Calculated properties

With rev-vdW-DF2//r²SCAN+rVV10, we obtain for MeOH adsorbed on GaN(0001), with OH on three in four of the top Ga atoms and H2O on the rest (coverage 0.95 per nm², intact) (remark: not checked against measurements; the slab has an unscreened polarization field; the surface is metastable, as it has a lower form) an adsorption energy (negative if bound) of -0.77 eV. Calculations on the dissociation of TaBr3* into TaBr2* and Br* on N-terminated ε-TaN(10-11) with rev-vdW-DF2 (remark: this method puts whole depositions too far uphill) yield an energy change of the surface reaction, each species adsorbed on its own of -0.34 eV.